a-InGaZnO₄ at a low density of 4.75 g/cm³, Zn atom (bonded to 4 O at 1.82 to 2.04 Å), sample 5, generated by quenching, no defect introduced by r²SCAN with semicore states (remark: such values missed their lab check; a learned potential made the glass) -> ⁶⁷Zn quadrupole coupling constant (C_Q) -29.2 MHz